Computed values

We ran r2SCAN meta-GGA on Ba₂Au₃Al₅ intermetallic (space group #72) and found that its bulk elastic modulus is 68 GPa.

We ran r2SCAN meta-GGA on Sc₂Pd₄In₃ intermetallic (space group #164) and found that its 3d-projected local density of states at the Fermi level per eV per scandium atom is 0.66, its 4d-projected local density of states at the Fermi level per eV per palladium atom is 0.20, its 5s-projected local density of states at the Fermi level per eV per indium atom is 0.036 and its 5p-projected local density of states at the Fermi level per eV per indium atom is 0.39.

When TiNiSn intermetallic (space group #62) is calculated with r2SCAN meta-GGA, the absorptive part ε2 of the interband dielectric function averaged from 800 to 2500 nm is 32.

When the cesium lead neptunium selenide Cs₃Pb₂NpSe₆ (space group #12) is calculated with r²SCAN+rVV10, the net magnetic moment μ is 0.00 Bohr magnetons per atom.

We ran r²SCAN+U on NiIrTeO₆ (space group #163) and found that its magnetic moment on the iridium atom is 0.44 Bohr magnetons.

When Rb2Ac2PaS6 (space group C2/m) is calculated with r²SCAN+rVV10, the net magnetization is 0.031 T.

When Bi₃O₂(PO₄)₂ (space group #2) is calculated with r2SCAN meta-GGA, the pressure coefficient of the band gap dE_g/dP is 17.7 meV/GPa, the computed volume deformation potential of the band gap aV is -1.21 eV, the computed rate of change of the minimum vertical gap with the natural logarithm of volume is -1.45 eV, the logarithmic derivative of the magnetic moment with respect to volume is 0.34 and the bulk modulus is 68.3 GPa.

We ran HSE06 hybrid DFT on C20H12B2Br2 (space group P21/c) and found that its computed minimum direct energy gap is 2.81 eV and its computed SOC-corrected band gap is 2.58 eV.

When Sr₃Ag₂Al₄ intermetallic (space group #12) is calculated with r2SCAN meta-GGA, the mean atoms-in-molecules (AIM) charge on Sr is 1.34 e, the mean atoms-in-molecules (AIM) charge on Ag is -1.71 e and the mean atoms-in-molecules (AIM) charge on Al is -0.15 e.

When MgCo₂Sn₂ intermetallic (space group #59) is calculated with r2SCAN meta-GGA (remark: metallic, and in good metals electrons carry most of the heat), the B/G ratio is 1.45, the longitudinal elastic wave velocity (vl) is 4.62 km s⁻¹, the vt is 2.77 km s⁻¹, the average elastic wave velocity vm is 3.07 km s⁻¹, the Debye temperature is 353 K and the κL,min is 0.85 W/(m·K).

We ran r2SCAN meta-GGA on La2PdAl7 (space group P-4m2) and found that its free-carrier plasma frequency is 2.92 eV, its r.m.s. Fermi speed is 4.61 ×10⁵ m/s, its interconnect figure of merit ρλ is 27.9 ×10⁻¹⁶ Ω m², its lowest plasma frequency ωp is 2.08 eV, its largest intraband plasma frequency is 3.25 eV and its ρ0λ along the best axis is 22.8 ×10⁻¹⁶ Ω m².

When Zr₂As₃Se (space group #99) is calculated with r2SCAN meta-GGA, the g(EF) is 0.20 per eV per atom.

We ran r²SCAN+U+rVV10 on CoGaBrCl4 (space group P-1) and found that its ΔE to next VB (same spin) is 0.18 eV.

When Co₃Ni₂Pd₂ intermetallic (space group #12) is calculated with r2SCAN meta-GGA, the free-carrier plasma frequency is 5.57 eV, the r.m.s. Fermi speed is 4.23 ×10⁵ m/s, the interconnect figure of merit ρλ is 9.51 ×10⁻¹⁶ Ω m², the lowest plasma frequency ωp is 5.48 eV, the largest intraband plasma frequency is 5.70 eV and the ρ0λ along the best axis is 8.55 ×10⁻¹⁶ Ω m².

We ran r2SCAN meta-GGA on the magnesium gold germanide MgAu₆Ge (space group #123) and found that its real permittivity ε′ at 633 nm is -14 and its imaginary relative permittivity (2nk) at 633 nm is 15.

When LiPbP₃O₉ (space group #2) is calculated with r2SCAN meta-GGA, the effective hole mass at 12 degrees from the direction perpendicular to the a–c plane is 1.6 mₑ, the mh* (6° from a*) is 3.0 mₑ and the hole effective mass at 10 degrees from the crystallographic c direction is 11 mₑ.